Simulation summary

crystal  space group  method  result  experiment
Rb$_4$Ac$_3$BiS$_8$  R$\bar{3}$m  r2SCAN shifted to the HSE06 gap + spin-orbit coupling  n(E ⊥ c) at 589 nm 2.48; c-axis refractive index at 589 nm 2.30  -
AlRhNpO$_6$  P4$_2$nm  r2SCAN shifted to the HSE06 gap  n(E ⊥ c) at 589 nm 2.64; c-axis refractive index at 589 nm 2.84  -
RbCu2MnCl8  P-1  r2SCAN+U+rVV10 shifted to the HSE06 gap  refractive index for 589 nm light polarised at an angle of 29° to the a-axis 1.86; index of refraction at 21° to the b-axis for a wavelength of 589 nm 2.18; refractive index at 55° from [001] at a wavelength of 589 nm 2.36  -
Tl(H$_2$S)(SH)  P$\bar{1}$  r2SCAN+rVV10 shifted to the HSE06 gap  index of refraction at 35° to the b-axis for a wavelength of 589 nm 2.12; refractive index for 589 nm light polarised at an angle of 52° to the a-axis 2.26; refractive index at 30° from [001] at a wavelength of 589 nm 2.53  -
Cd3Mn2Te5  I-4m2  r2SCAN+rVV10 shifted to the HSE06 gap  n(E ⊥ c) at 589 nm 2.96; c-axis refractive index at 589 nm 2.97  -
Li$_2$CaPbCl$_6$  R3  r2SCAN shifted to the HSE06 gap  n(E ⊥ c) at 589 nm 1.87; c-axis refractive index at 589 nm 1.84  -
ZnFeGaO$_4$  Imma  r2SCAN+U shifted to the HSE06 gap  refractive index at 589 nm for light polarized along a 2.06; index of refraction along b at a wavelength of 589 nm 2.10; c-axis refractive index at 589 nm 2.08  -
Fr$_2$MoOCl$_5$  I4mm  r2SCAN+U+rVV10 shifted to the HSE06 gap  n(E ⊥ c) at 589 nm 1.90; c-axis refractive index at 589 nm 1.93  -
K4W2OCl10  I4/mmm  r2SCAN+U+rVV10 shifted to the HSE06 gap  n(E ⊥ c) at 589 nm 1.80; c-axis refractive index at 589 nm 1.22  -
RbMnW$_2$O$_8$  C2/m  r2SCAN+U shifted to the HSE06 gap  refractive index for 589 nm light polarised at an angle of 32° to the a-axis 1.80; index of refraction at 8° to the b-axis for a wavelength of 589 nm 1.84; refractive index at 36° from [001] at a wavelength of 589 nm 1.85  -
TlCdTeCl  P3m1  r2SCAN shifted to the HSE06 gap + spin-orbit coupling  n(E ⊥ c) at 589 nm 2.98; c-axis refractive index at 589 nm 2.50  -
C$_{11}$H$_{11}$NO$_6$  P$\bar{1}$  r2SCAN+rVV10 shifted to the HSE06 gap  refractive index at 589 nm for light polarized almost perpendicular to the bc plane 1.57; refractive index at 36° from [001] at a wavelength of 589 nm 1.84; index of refraction at 49° to the b-axis for a wavelength of 589 nm 1.92  -
Cu(BF4)F  P4/n  r2SCAN shifted to the HSE06 gap  n(E ⊥ c) at 589 nm 1.41; c-axis refractive index at 589 nm 1.53  -
MnNbVO$_6$  Pca2$_1$  r2SCAN+U shifted to the HSE06 gap  refractive index at 589 nm for light polarized along a 2.66; index of refraction along b at a wavelength of 589 nm 2.90; c-axis refractive index at 589 nm 2.86  -
aluminum monoxycarbide  P$\bar{4}$m2  r2SCAN shifted to the HSE06 gap  n(E ⊥ c) at 589 nm 2.19; c-axis refractive index at 589 nm 2.45  Al2CO (hexagonal, P63mc): refractive index 2.11 (at 589 nm, in the basal plane), refractive index 2.16 (at 589 nm, along c)
Cs$_3$Cu$_2$O$_4$  Cmcm  r2SCAN shifted to the HSE06 gap  refractive index at 589 nm for light polarized along a 2.05; index of refraction along b at a wavelength of 589 nm 1.85; c-axis refractive index at 589 nm 2.60  -
Sr3U4N9  R3  r2SCAN shifted to the HSE06 gap  n(E ⊥ c) at 589 nm 3.10; c-axis refractive index at 589 nm 3.22  -
C17H22O5S  P1  r2SCAN+rVV10 shifted to the HSE06 gap  index of refraction at 8° to the b-axis for a wavelength of 589 nm 1.61; refractive index for 589 nm light polarised at an angle of 18° to the a-axis 1.76; refractive index approximately perpendicular to (001) at a wavelength of 589 nm 1.81  -
PaHfMoO$_6$  P$\bar{3}$1c  r2SCAN+U shifted to the HSE06 gap  n(E ⊥ c) at 589 nm 2.35; c-axis refractive index at 589 nm 2.15  -
Rb$_2$Y$_2$SnO$_6$  C2/m  r2SCAN shifted to the HSE06 gap  refractive index at 589 nm normal to the ab plane 1.74; refractive index at 589 nm for light polarized along a 1.83; index of refraction along b at a wavelength of 589 nm 1.83  -
monoclinic Cs3SmP2S8  P21/c, #14  r2SCAN+rVV10 shifted to the HSE06 gap  refractive index at 50° from [001] at a wavelength of 589 nm 2.13; index of refraction along b at a wavelength of 589 nm 2.16; refractive index for 589 nm light polarised at an angle of 10° to the a-axis 2.19  -
AlCr$_3$VS$_8$  R3m  r2SCAN shifted to the HSE06 gap  n(E ⊥ c) at 589 nm 3.22; c-axis refractive index at 589 nm 3.23  -
Ba$_2$Cu$_3$ZnF$_{14}$  C2/c  r2SCAN shifted to the HSE06 gap  index of refraction at 589 nm for light polarized almost perpendicular to the ac-plane 2.85; refractive index at 39° from [001] at a wavelength of 589 nm 2.96; refractive index for 589 nm light polarised at an angle of 40° to the a-axis 1.71  -
RuTe$_8$Cl$_2$  C2/c  r2SCAN+rVV10 shifted to the HSE06 gap  index of refraction along b at a wavelength of 589 nm 3.71; refractive index at 589 nm for light polarized along a 4.57; refractive index at 589 nm normal to the ab plane 4.88  -
calcium nitride  P$\bar{3}$m1  r2SCAN shifted to the HSE06 gap  n(E ⊥ c) at 589 nm 2.51; c-axis refractive index at 589 nm 2.55  -
Sr2ZnPdO5  Cmc21  r2SCAN shifted to the HSE06 gap  refractive index at 589 nm for light polarized along a 2.64; index of refraction along b at a wavelength of 589 nm 2.45; c-axis refractive index at 589 nm 2.27  -
Tl$_2$BaI$_4$  Cmmm  r2SCAN shifted to the HSE06 gap + spin-orbit coupling  refractive index at 589 nm for light polarized along a 2.33; index of refraction along b at a wavelength of 589 nm 2.36; c-axis refractive index at 589 nm 2.41  -
orthorhombic AuCrSnS3  Cmcm, #63  r2SCAN shifted to the HSE06 gap  refractive index at 589 nm for light polarized along a 3.61; index of refraction along b at a wavelength of 589 nm 4.64; c-axis refractive index at 589 nm 3.67  -
Tb4N2Te3  Pnna  r2SCAN+rVV10 shifted to the HSE06 gap  refractive index at 589 nm for light polarized along a 2.89; index of refraction along b at a wavelength of 589 nm 3.18; c-axis refractive index at 589 nm 3.15  -
SmBiO$_3$  C2/m  r2SCAN shifted to the HSE06 gap  refractive index at 589 nm for light polarized almost perpendicular to the bc plane 2.28; refractive index at 7° from [001] at a wavelength of 589 nm 2.34; index of refraction along b at a wavelength of 589 nm 2.35  -
Ca$_2$V$_2$O$_7$(O$_2$)  C2/c  r2SCAN shifted to the HSE06 gap  index of refraction along b at a wavelength of 589 nm 1.81; refractive index for 589 nm light polarised at an angle of 11° to the a-axis 1.85; refractive index at 36° from [001] at a wavelength of 589 nm 1.90  -
Cs$_2$MgTiS$_4$  Fddd  r2SCAN+rVV10 shifted to the HSE06 gap  refractive index at 589 nm for light polarized along a 2.16; index of refraction along b at a wavelength of 589 nm 2.06; c-axis refractive index at 589 nm 2.03  -